Calculated properties

DFT-PBEsol gives Nb$_{Ti}$ (site 1 of 2) in tetragonal Ti$_{3}$GeO$_{8}$ (P$\bar{4}$m2) (substitution level 1/12) an energy of substitution of 1.51 eV.
DFT-r2SCAN gives a neutral H interstitial in CaNbSi2O7 (C2) (33-atom cell, from the pure elements) a formation enthalpy of 0.22 eV.
DFT-r2SCAN predicts that C$_{N}$ in tetragonal BaPdN (P4$_{2}$/mmc) (substitution level 1/8) has an energy of substitution of 1.40 eV.
DFT-r2SCAN gives Sb$_{Te}$ in trigonal Ti$_{3}$S$_{5}$Te (P3m1) (substitution level 1/4) a D(E) averaged from about 0.4 eV below to about 0.4 eV above E$_{F}$ of 0.347 states/eV per atom.
HISS predicts that a (010)-oriented slab of NbW (~11 Å slab cut parallel to the {100} planes of the cubic parent structure) has an E$_{vac}$ − E$_{F}$ of 3.68 eV.
DFT-HSE06 gives Ge substituting for Al (5-fold site) in Ca2MgZn4Al3 (C222) (1 in 9) a D(E) averaged from about 0.4 eV below to about 0.4 eV above E$_{F}$ of 0.336 states/eV per atom.
DFT-HSE06 gives tetragonal Pt$_{5}$Ni$_{4}$Cu (P4/mmm) a magnetic moment of 0.60 μB/atom.
DFT-r2SCAN predicts that the (110) cubic LuPo surface (Fm$\bar{3}$m) (thickness t = 10.9 Å) has an average nearest-neighbor distance of 3.052 angstrom, a film thickness t from the outermost nuclear positions of 9.254 angstrom and a separation of the closest pair of atoms of 2.990 angstrom.